Simulation summary

With DFT (r2SCAN), we obtain for orthorhombic GeLaPt2Si (#25) (+4.5% (100) biaxial strain) a DOS within ~0.2 eV of E_F of 0.522 states/eV per atom.